Simulation summary

[r²SCAN] zinc-blende mercury(II) selenide (F-43m, cubic), +1.5% equibiaxial strain in (001): E(ε) − E(0) = 1.307 meV per atom, mean biaxial stress (tension positive) = 0.497 GPa
[PBE] PdLi2O2 (Immm, orthorhombic), +1% equibiaxial strain in (100): E(ε) − E(0) = 0.832 meV per atom, mean biaxial stress (tension positive) = 1.592 GPa
[r²SCAN] InBSb2 (P-4m2), +1.5% uniaxial strain along [001]: E(ε) − E(0) = 1.602 meV per atom, uniaxial normal stress (compression negative) = 1.321 GPa
[GFN1-xTB (tight binding)] In2GaAlP4 (R3m), -2.4% uniaxial strain along [11-20]: E(ε) − E(0) = 3.781 meV per atom, uniaxial normal stress (compression negative) = -2.142 GPa
[PBE+D3(BJ)] CdMgSTe (P3m1, trigonal), (0001) in-plane biaxial strain of +3%, no out-of-plane cell relaxation: E(ε) − E(0) = 15.95 meV per atom, mean biaxial stress (tension positive) = 2.731 GPa
[EDIP (force field)] 2H-SiC (P63mc), -1.5% uniaxial strain along [11-20], other dimensions held: E(ε) − E(0) = 3.282 meV per atom, uniaxial normal stress (compression negative) = -6.803 GPa
[CHGNet 0.3.0 (machine-learned potential)] In2PSb (R3m, rhombohedral), uniaxial strain ∥ [0001]: -0.75%: E(ε) − E(0) = 0.040 meV per atom, uniaxial normal stress (compression negative) = -0.057 GPa
[MEAM (force field)] Ni7FeMn6 (P4/mmm, tetragonal), -3% equibiaxial strain in (001) (remark: doubtful: it relaxed to a cell whose proportions differ from the given one's by over 8%): E(ε) − E(0) = 4.511 meV per atom, mean biaxial stress (tension positive) = -0.851 GPa
[MACE-MPA-0 (machine-learned potential)] Ru5Ir (P-6m2), +2.4% uniaxial strain along [1-100]: E(ε) − E(0) = 13.91 meV per atom, uniaxial normal stress (compression negative) = 12.99 GPa
[PET-MAD-S 1.6 (machine-learned potential)] GaAl2As3 (Imm2), +3% biaxial strain in the (001) plane, other dimensions held: E(ε) − E(0) = 18.51 meV per atom, mean biaxial stress (tension positive) = 4.100 GPa
[PET-OMAD-S (machine-learned potential)] CdZn3S2SeTe (Cm, monoclinic), +1.5% equibiaxial strain in (001): E(ε) − E(0) = 3.143 meV per atom, mean biaxial stress (tension positive) = 1.443 GPa
[rigid-ion Morse (force field)] SnGeO4 (Pmn21, orthorhombic), uniaxially strained by +2% along [100], zero transverse strain: E(ε) − E(0) = 5.603 meV per atom, uniaxial normal stress (compression negative) = 8.236 GPa
[Tersoff (force field)] Ge15Si (Pm), -4.5% uniaxial strain along [010], other dimensions held: E(ε) − E(0) = 23.18 meV per atom, uniaxial normal stress (compression negative) = -7.464 GPa
[Stillinger-Weber (force field)] Cd3STe2 (Cm, monoclinic), +1.2% equibiaxial strain in (001): E(ε) − E(0) = 2.477 meV per atom, mean biaxial stress (tension positive) = 1.066 GPa
[PBE+D3(BJ)] Ga2TeSe (P63mc), -3% biaxial strain in the (0001) plane: E(ε) − E(0) = 16.05 meV per atom, mean biaxial stress (tension positive) = -3.224 GPa
[PBE] cubic cadmium difluoride, (111) in-plane biaxial strain of +2%, no out-of-plane cell relaxation: E(ε) − E(0) = 5.337 meV per atom, mean biaxial stress (tension positive) = 3.539 GPa